Ba$_{2}$Sr$_{2}$Ge$_{2}$AsSe$_{7}$ (P1, triclinic), two dopants in close proximity by DFT-LDA (remark: doubtful: it includes the strain energy of another functional's geometry) => interaction energy of the pair (negative for attraction) -1.372 eV
Sc$_{3}$Ni$_{4}$Ge$_{4}$ (Immm, orthorhombic), point defect V$_{Sc}^{×}$ (6-fold site), 33-atom host supercell by HSE06 hybrid DFT (remark: doubtful: the average over energy may be far from the value at the Fermi level itself, and can even change the other way) => density of states within about 0.4 eV of the Fermi level 0.359 states/eV per atom
Rb$_{2}$MgMnF$_{6}$ (P4/mmm, tetragonal), point defect Ag$_{Mg}$, 1/4 substitution by GGA-PBEsol (remark: not the ground state) => substitution energy 5.9 eV
Pt$_{7}$Ag$_{2}$(0001) slab (P-31m, trigonal), film thickness 13.8 Å by HSE06 hybrid DFT => work function 5.8 eV
δ′-Ti2N (I41/amd), (101) surface, 7.4 Å film by DFT-LDA (remark: doubtful: it includes the strain energy of another functional's geometry) => surface energy 2.8 J/m²
Sr2Ir2Si (C2/c), (100) surface, 9.6 Å film by GGA-PBEsol => work function 2.9 eV
Ba$_{4}$PdAu (C2/c, monoclinic) by r2SCAN meta-GGA => volume 48 Å³ per atom
Pd$_{2}$GeO$_{6}$, isolated sheet by HSE06 hybrid DFT => calculated widest gap near the Fermi level 3.370 eV, calculated gap between filled and empty levels 3.370 eV
CoCu$_{6}$Al (R-3m, rhombohedral) by GGA-PBEsol => lattice constant a 4.021 Å, lattice constant c 19.80 Å
cubic francium silver indium chloride Fr2AgInCl6 (#225), neutral vacant Cl site, periodic cell with 40 atoms by DFT-LDA => calculated widest gap near the Fermi level 0.409 eV, calculated gap between filled and empty levels 0.000 eV
Ni$_{6}$Zn$_{2}$Ge(10-10) slab (P-62m, hexagonal), film thickness 17.6 Å by HSE06 hybrid DFT => work function 4.6 eV
B$_{8}$N$_{3}$P$_{4}$As (Pmm2, orthorhombic), point defect Ge$_{B}$ (site 1 of 6), 1/32 substitution by SCAN+rVV10 => net spin moment of the cell 1 μB, largest spin moment on one atom 0.259 μB